{"formula": "TaNbCo3Al3", "sg": "P4mm, tetragonal", "case": "Au_Co center (next to 4 Al, 4 Co and 4 Ta), 1/12 substitution", "xc": "SOGGA", "remark": "doubtful: it includes the strain energy of another functional's geometry", "substitutional energy [eV]": 0.26}